Calculated properties

When cyclo[C(CH2CH3)(O)CCHCHCH]* + O* → cyclo[C(CH2CH3)(O)CCCHCH]* + OH* on Ru(10-15) is calculated with harmonic transition-state theory on r2SCAN+rVV10//rev-vdW-DF2 (remark: the same calculation in rev-vdW-DF2 missed its lab check on barriers), the log10 of the forward rate constant in s⁻¹ (200 °C, per site at unit coverages) is -2.5, the log10 of the forward rate constant in s⁻¹ (300 °C, per site at unit coverages) is 0.3, the log10 of the forward rate constant in s⁻¹ (400 °C, per site at unit coverages) is 2.2 and the log10 of the backward rate constant in s⁻¹ (300 °C, per site at unit coverages) is 1.0.